Simulation summary

compound	case	functional	remark	minimum stable charge [e]
α-Al<sub>2</sub>O<sub>3</sub>	carbon substituting for aluminum (C<sub>Al</sub>)	HSE06 hybrid DFT	the host may rearrange around C_Al(-3); shallow levels aren't counted	-3